diamond cubic Si in Fd-3m, Cu on Si's site, charge -2, spin 1/2, about Cs symmetry, nucleus: Cu with 4 Si at 2.27 to 2.31 Å, part of the defect, 2.31 Å from the atom with the most spin by DD-PBE0 on HSE06 geometries => net spin on the atom (in its Voronoi cell) 0.203 electrons